First-principles data

reaction Rh(CH2CHCHCH2)(Cp)* → Rh(CH2CHCCH2)(Cp)* + H* on Rh(111) precovered with 7.6 CO per nm², 1.57 nm² cell / rev-vdW-DF2 (remark: this method missed its lab check on clean surfaces' barriers) / apparent activation energy relative to the gas-phase reactant -1.20 eV / ΔE<sub>TS</sub> relative to the clean surface (gas-phase reference for both) 0.99 eV
IrO<sub>2</sub> (space group P4<sub>2</sub>/mnm), vacancy-mediated migration of Ta, on Ir's site, paired with a vacancy of Ir / optB86b-vdW on r2SCAN geometries (remark: not checked against measurements) / solute–vacancy binding enthalpy at 0 K (positive when the pair is bound) 1.05 eV
Ru (space group Fm-3m), under a constant hydrostatic tension of 2 GPa, in tension along [111], other stresses relaxed, stress and strain counted from the hydrostatic state / PBEsol / true tensile stress at 1% strain 5.97 GPa / true tensile stress at 2.5% strain 14.3 GPa
cubic BN, Be<sub>B</sub>-C<sub>B</sub> complex, charge 0, atom: Be with 4 N at 1.64 to 1.68 Å, part of the defect / r2SCAN ΔSCF (remark: such values missed their lab check, which had only other elements) / Be 1s XPS chemical shift vs. Be on the B site (q = -1) 0.80 eV
gas-phase protolysis MnCp2 + PH3 → Mn(PH2)Cp + CpH / r2SCAN-D4//ωB97X-D3(BJ) (remark: the same calculation in ωB97M-V missed its lab check on transition metals' reaction enthalpies; a ground state's spin is unsure) / ΔH of reaction at 298 K 60.3 kJ/mol
InGaZnO<sub>4</sub> (space group R3m) doped with 1.4×10²¹ cm⁻³ Ta on 11.1% of the Ga sites, crystal with Ga and Zn in separate layers, periodic array of neutral dopants, at the undoped r2SCAN lattice, site symmetry m, no spin-orbit coupling / TASK on r2SCAN geometries (remark: not checked against measurements; another form is close in energy, and other methods may prefer it) / mean energy of the third-lowest Ta d level in the conduction band (above the valence band edge) 5.24 eV / bottom of the third-lowest Ta d level in the conduction band (above the valence band edge) 5.04 eV / top of the third-lowest Ta d level in the conduction band (above the valence band edge) 5.45 eV / filling of the third-lowest Ta d level in the conduction band 0.0 % / share on Ta of the third-lowest Ta d level in the conduction band 55 %
TaN (space group P-62m), ε-phase structure, in shear on (11-20) along [0001], other stresses relaxed / PBEsol / shear force per unit deformed area at 19.2% shear strain 26.5 GPa / shear force per unit deformed area at 21% shear strain 25.1 GPa
a-InZnO (In:Zn = 1:5), Zn atom (bonded to 4 O; 2.39 Å from the defect) at interstitial H (charge +1; as a hydroxyl; nearest metals Zn at 2.4 Å, Zn at 2.4 Å, Zn at 2.5 Å, Zn at 2.8 Å and Zn at 2.8 Å) / r2SCAN (remark: such values missed their lab check; a learned potential made the glass) / nuclear quadrupole coupling constant C_Q of ⁶⁷Zn 26.3 MHz / electric field gradient asymmetry parameter 0.32